Simulation summary

GGA-PBEsol run on Sc3AlN4 in Pm-3m, no. 221, neutral O interstitial, pure-element reservoirs, 32-atom supercell finished: formation energy = 1.08 eV